Simulation summary

Formula, System, Theory, Remark, Result
PbTiO3(001) thin-film capacitor (polar tetragonal P4mm phase) with Ir-terminated IrAl(001) electrodes at zero bias (short circuit), "16 cation planes thick, ending in TiO2 below and PbO above, CsCl-type IrAl strained to fit the film, abrupt single-domain model, polarized toward the top interface", PBEsol on r²SCAN+rVV10 geometries, not checked against measurements; the electrode is strained by up to 8.3%, out-of-plane electric field in the film (negative if it opposes the polarization) -0.1 MV/cm
"MFM capacitor at 0 V (ferroelectric: Pca21 ZrO2 (111), both electrodes: Ni (111))", "monodomain ferroelectric 6 cation layers thick, fcc Ni strained to be commensurate with it, sharp interfaces, zero of polarization at cubic fluorite", RPBE on r²SCAN+rVV10 geometries, not checked against measurements, out-of-plane electric field in the film (negative if it opposes the polarization) 0.5 MV/cm
(100) slab of the tetragonal P42/nmc polymorph of Hf0.5Zr0.5O2 between short-circuited Mo(110) capacitor plates, "8 cation planes thick, ordered alloy, clamped to the polar phase's lattice, pseudocubic indices, fourfold axis in the plane along the polar phase's long axis, bcc Mo strained to fit the film, abrupt single-domain model", LDA on r²SCAN+rVV10 geometries, not checked against measurements, out-of-plane electric field in the film (magnitude) 0.1 MV/cm
short-circuited Pd(111)/wurtzite AlN(0001)/Pd(111) capacitor, "8-cation-layer film, fcc Pd electrodes strained to the film's lattice, monodomain, sharp interfaces", r²SCAN+rVV10, not checked against measurements, out-of-plane electric field in the film (negative if it opposes the polarization) -2.1 MV/cm
wurtzite AlN(0001) sandwiched between short-circuited Ti(0001) electrodes, "8 cation planes thick, hcp Ti strained to fit the film, single domain", PBEsol on r²SCAN+rVV10 geometries, not checked against measurements; the electrode is strained by up to 5.9%; an interface reacted, out-of-plane electric field in the film (negative if it opposes the polarization) 5.5 MV/cm
(001)-oriented polar orthorhombic Hf0.5Zr0.5O2 (space group Pca2_1) between short-circuited (110)-oriented tungsten electrodes, "8 cation layers thick, ordered alloy, bcc W strained to match the film, abrupt interfaces, single domain, polarization relative to cubic fluorite, 1/2 extra N per outermost cation at the top interface, P pointing toward that interface", RPBE on r²SCAN+rVV10 geometries, not checked against measurements, out-of-plane electric field in the film (negative if it opposes the polarization) 1.3 MV/cm
slab of hexagonal wurtzite Al0.67Sc0.33N(0001) in contact on both sides with the Zr-terminated surface of short-circuited ZrB2(0001) electrodes, "8 cation layers thick, ordered alloy with zigzag minority-cation chains, AlB2-type ZrB2 strained to match the film, abrupt interfaces, single domain", PBEsol on r²SCAN+rVV10 geometries, "not checked against measurements; carriers spilled into the film in r2SCAN+rVV10, so barriers and fields reflect a pinned band edge, not the interface", out-of-plane electric field in the film (negative if it opposes the polarization) 7.6 MV/cm
PbTiO3(001) thin-film capacitor (polar tetragonal P4mm phase) with Ni-terminated NiAl(001) electrodes at zero bias (short circuit), "film: 17 cation layers, termination: PbO, electrodes: NiAl (CsCl prototype) strained to the film, model: abrupt single-domain", LDA on r²SCAN+rVV10 geometries, not checked against measurements; a band edge may be pinned at the Fermi level, out-of-plane electric field in the film (negative if it opposes the polarization) -2.0 MV/cm
short-circuited Cr(111)/wurtzite Al0.75Sc0.25N(0001)/Cr(111) capacitor, "thickness 8 cation layers, zigzag-chain ordering of the minority cation, bcc-Cr strained to the film's in-plane lattice, single domain, abrupt interfaces", PBEsol on r²SCAN+rVV10 geometries, not checked against measurements; the electrode is strained by up to 7.1%; an electrode reconstructed; sensitive to spin, out-of-plane electric field in the film (negative if it opposes the polarization) 0.3 MV/cm
(111)-oriented polar orthorhombic Hf0.5Zr0.5O2 (space group Pca2_1) between short-circuited (0001)-oriented ruthenium electrodes, "6 cation planes thick, ordered alloy, at -2% biaxial strain, hcp Ru strained to fit the film, abrupt single-domain model, polarization counted from cubic fluorite", PBEsol on r²SCAN+rVV10 geometries, not checked against measurements, out-of-plane electric field in the film (negative if it opposes the polarization) 1.4 MV/cm
shorted capacitor of monoclinic (P21/c) ZrO2 (001) between Ti-ended TiN(111) electrodes, "8 cation planes thick, clamped to the polar phase's lattice, twofold axis a along the polar phase's long axis, rock-salt TiN strained to fit the film, abrupt single-domain model", LDA on r²SCAN+rVV10 geometries, not checked against measurements, out-of-plane electric field in the film (magnitude) 0.0 MV/cm
a shorted capacitor of wurtzite ZnO (0001) between Al(111) electrodes, "8 cation planes thick, fcc Al strained to fit the film, single domain", RPBE on r²SCAN+rVV10 geometries, "not checked against measurements; an electrode reconstructed; an interface reacted; sensitive to the k-mesh; carriers spilled into the film in r2SCAN+rVV10, so barriers and fields reflect a pinned band edge, not the interface", out-of-plane electric field in the film (negative if it opposes the polarization) 0.3 MV/cm
short-circuited metal-ferroelectric-metal stack of orthorhombic Pca2_1 Hf0.5Zr0.5O2(001) with LaO-terminated LaNiO3(001) on both sides, "8 cation planes thick, ordered alloy, cubic perovskite LaNiO3 strained to fit the film, abrupt single-domain model, polarization counted from cubic fluorite", RPBE on r²SCAN+rVV10 geometries, not checked against measurements; the electrode is strained by up to 6.2%; an electrode reconstructed, out-of-plane electric field in the film (negative if it opposes the polarization) -1.7 MV/cm
shorted capacitor of wurtzite Al0.67Sc0.33N (0001) on Ti-ended TiN(111) and under Al(111), "8 cation planes thick, ordered alloy with zigzag chains of the rarer cation, rock-salt TiN and fcc Al strained to fit the film, abrupt single-domain model, polarized away from the top interface", TASK on r²SCAN+rVV10 geometries, not checked against measurements; the bottom electrode is strained by up to 5.6%; an electrode reconstructed, out-of-plane electric field in the film (negative if it opposes the polarization) 4.1 MV/cm
a shorted capacitor of wurtzite Al0.67Sc0.33N (0001) between Pt(111) electrodes, "8 cation planes thick, ordered alloy with zigzag chains of the rarer cation, fcc Pt strained to fit the film, abrupt single-domain model, with 1/3 N removed and 1/3 O added for each outermost cation at its top interface, polarized toward the top interface", TASK on r²SCAN+rVV10 geometries, not checked against measurements, out-of-plane electric field in the film (negative if it opposes the polarization) -2.3 MV/cm
a shorted capacitor of wurtzite Al0.67Sc0.33N (0001) between Al(111) electrodes, "8 cation planes thick, ordered alloy with zigzag chains of the rarer cation, fcc Al strained to fit the film, abrupt single-domain model, with 1 N added for each outermost cation at its top interface, polarized away from the top interface", PBEsol on r²SCAN+rVV10 geometries, not checked against measurements; an electrode reconstructed, out-of-plane electric field in the film (negative if it opposes the polarization) -2.6 MV/cm
(0001)-oriented wurtzite GaN between short-circuited nitrogen-terminated TiN(111) electrodes, "thickness 8 cation planes, B1-TiN strained in plane to the ferroelectric, atomically sharp interfaces, monodomain", r²SCAN+rVV10, not checked against measurements; the electrode is strained by up to 6.6%; an electrode reconstructed; sensitive to the k-mesh, out-of-plane electric field in the film (negative if it opposes the polarization) -0.6 MV/cm
a shorted capacitor of polar (Pca21) Hf0.5Zr0.5O2 (111) between Co(0001) electrodes, "6 cation planes thick, ordered alloy, hcp Co strained to fit the film, abrupt single-domain model, polarization counted from cubic fluorite", LDA on r²SCAN+rVV10 geometries, not checked against measurements, out-of-plane electric field in the film (negative if it opposes the polarization) -0.1 MV/cm
P4mm BaTiO3(001) ferroelectric capacitor with RuO2-terminated SrRuO3(001) top and bottom electrodes in short circuit, "17 cation planes thick, ending in BaO, cubic perovskite SrRuO3 strained to fit the film, abrupt single-domain model, with Ca in place of all the outermost cations at its top interface, polarized away from the top interface", r²SCAN+rVV10, "not checked against measurements; sensitive to spin; a band edge is near the Fermi level in r2SCAN+rVV10, so carriers may spill into the film", out-of-plane electric field in the film (negative if it opposes the polarization) -2.4 MV/cm
orthorhombic (Pca2_1) Hf0.5Zr0.5O2(111) ferroelectric capacitor with W-terminated WN(0001) electrodes at zero bias, "t_FE = 6 cation layers, ordered alloy, WN (NiAs type) strained to match the FE, single domain, abrupt electrode/FE interfaces, P = 0 for cubic fluorite", TASK on r²SCAN+rVV10 geometries, not checked against measurements, out-of-plane electric field in the film (negative if it opposes the polarization) 4.6 MV/cm
"short-circuited Pt/PbTiO3/Pt heterostructure (tetragonal P4mm film, all layers (001)-oriented)", "17 cation planes thick, ending in TiO2, fcc Pt strained to fit the film, abrupt single-domain model, with Zr in place of all the outermost cations at its top interface, polarized toward the top interface", LDA on r²SCAN+rVV10 geometries, "not checked against measurements; a band edge is near the Fermi level in r2SCAN+rVV10, so carriers may spill into the film", out-of-plane electric field in the film (negative if it opposes the polarization) 2.0 MV/cm
(001)-oriented polar orthorhombic HfO2 (space group Pca2_1) between short-circuited (110)-oriented niobium electrodes, "8 cation monolayers, bcc niobium epitaxially strained to the film, atomically sharp interfaces, single domain, P measured from cubic fluorite", TASK on r²SCAN+rVV10 geometries, not checked against measurements, out-of-plane electric field in the film (negative if it opposes the polarization) 1.4 MV/cm
a shorted capacitor of tetragonal (P4mm) BaTiO3 (001) between Ir-ended IrAl(001) electrodes, "16 cation planes thick, ending in TiO2 below and BaO above, CsCl-type IrAl strained to fit the film, abrupt single-domain model, polarized toward the top interface", LDA on r²SCAN+rVV10 geometries, not checked against measurements; the electrode is strained by up to 6.2%; a band edge may be pinned at the Fermi level, out-of-plane electric field in the film (negative if it opposes the polarization) 1.0 MV/cm
a shorted capacitor of tetragonal (P4mm) BaTiO3 (001) between Ir(001) electrodes, "17 cation planes thick, ending in BaO, fcc Ir strained to fit the film, abrupt single-domain model", PBEsol on r²SCAN+rVV10 geometries, "not checked against measurements; carriers spilled into the film in r2SCAN+rVV10, so barriers and fields reflect a pinned band edge, not the interface", out-of-plane electric field in the film (negative if it opposes the polarization) 2.7 MV/cm